[r²SCAN+rVV10] bare m-HfO2(-111) surface, ligand transfer O* + SF4 → O-SF3* + F*, which hands F to a top Hf atom (originally bonded to 6 O), surface unit cell of 1.31 nm²: length of the new F-Hf bond in the product = 1.95 Å, length of the new S-O bond in the product = 1.70 Å